DFT (LDA) run on hexagonal diamond Si (space group P63/mmc), +2% biaxial strain in the (11-20) plane, other dimensions held finished: energy relative to the unstrained cell = 11.28 meV/atom, mean in-plane stress, positive in tension = 4.460 GPa
GFN1-xTB (tight binding) run on SnSi2Ge3 (space group Cm), +2% biaxial strain in the (001) plane, other dimensions held finished: energy relative to the unstrained cell = 9.848 meV/atom, mean in-plane stress, positive in tension = 3.057 GPa
PET-MAD-S 1.6 (machine-learned potential) run on Hf2InN (space group P63/mmc), +2% biaxial strain in the (11-20) plane finished: energy relative to the unstrained cell = 10.15 meV/atom, mean in-plane stress, positive in tension = 4.663 GPa
DFT-r2SCAN run on CuPt-ordered GaAlAs2, -0.75% biaxial strain in the (0001) plane finished: energy relative to the unstrained cell = 1.458 meV/atom, mean in-plane stress, positive in tension = -1.327 GPa
GFN1-xTB (tight binding) run on Al4NAs3 (space group Amm2), +1.5% biaxial strain in the (001) plane, other dimensions held (remark: doubtful: it relaxed to a cell whose proportions differ from the given one's by over 8%) finished: energy relative to the unstrained cell = 3.856 meV/atom, mean in-plane stress, positive in tension = 2.138 GPa
PET-MAD-S 1.6 (machine-learned potential) run on KInC2O6 (space group R-3), -0.8% biaxial strain in the (0001) plane finished: energy relative to the unstrained cell = 0.574 meV/atom, mean in-plane stress, positive in tension = -0.884 GPa
vdW-DF3-opt2 run on antifluorite magnesium silicide, -1% uniaxial strain along [111] finished: energy relative to the unstrained cell = 0.747 meV/atom, uniaxial stress, positive in tension = -1.107 GPa
PET-OMAD-S (machine-learned potential) run on LuMo5 (space group P4/mmm), +0.5% uniaxial strain along [100] finished: energy relative to the unstrained cell = 0.328 meV/atom, uniaxial stress, positive in tension = 1.243 GPa